Computed values

When MnCoAs in P4/nmm is calculated with r²SCAN, the net magnetic moment is 0.0 μB per atom.